At the HSE12 level, Ra2MgF6 in I4/mmm, #139 shows an effective mass of electrons of 0.41 mₑ.
At the DFT (PBEsol) level, Tl2HfCl4I2 in C2/m, #12 shows an effective mass of electrons of 1.43 mₑ.
According to DFT (r2SCAN), Rb2K2Mg4Bi3Sb in I4mm, #107 has an effective mass of electrons of 0.11 mₑ.
At the GLLB-SC level, ordered W0.5Mo0.5S2 in Pc, #7 (remark: doubtful) shows an effective mass of electrons of 0.68 mₑ.